First-principles data

compound  theory  static dielectric constant κ
chalcopyrite ZnSiAs$_2$  BLYP  17